DFT (PBEsol) gives Rb$_2$ZnF$_6$ (Fm$\bar{3}$m) (remark: without LO-TO splitting) a maximum zone-center phonon frequency (no LO-TO splitting) of 482 cm-1.
HSE06 hybrid DFT predicts that KNa$_2$PO$_3$S (Cm) (-1.5% biaxial strain parallel to (001)) has a computed E$_{gap}$ of 5.51 eV.
DD-r2SCANH predicts that Sr$_3$Ga$_2$O$_6$ (I4/mmm) has a computed E$_{gap}$ of 4.04 eV.
HSE06 hybrid DFT predicts that BaNiSn$_2$Ge (I4mm) has a DOS near E$_F$ (about ±0.2 eV) of 0.296 states/eV per atom.
evGW0@r2SCAN predicts that PdPbF6 (R-3) (+2% biaxial strain in the (0001) plane) has a computed minimum direct energy gap of 5.405 eV.
DFT-LDA gives PbGe$_4$Si (P3m1) a DOS near E$_F$ (about ±0.2 eV) of 0.124 states/eV per atom.
r2SCAN+rVV10 predicts that BaPbBr4 (P-1) has a highest Gamma-point phonon wavenumber of the calculated cell of 141.7 cm-1.
AM05 gives CaPdAl (P4/nmm) a DOS near E$_F$ (about ±0.2 eV) of 0.570 states/eV per atom.
HSE06+BSE predicts that GaAlN$_2$ (R$\bar{3}$m) (P = 9 GPa) has a n(589 nm) with excitonic effects of 2.401.
rVV10 predicts that ScSbSe3 (P21/m) (+2% uniaxial strain along [100]) has a ΔE vs. the undeformed cell of 2.172 meV atom⁻¹ and an applied uniaxial stress (σ > 0 for tension) of 1.274 GPa.
DFT (PBEsol) predicts that HfNiCuIn (F$\bar{4}$3m) (-2% biaxial strain parallel to (001)) has a volume of 15.1 Å³ per atom.
HSE06 hybrid DFT predicts that MnSnF$_6$ (Fm$\bar{3}$m) (remark: not the ground state) has a ΔH$_f$ of -2.75 eV/atom.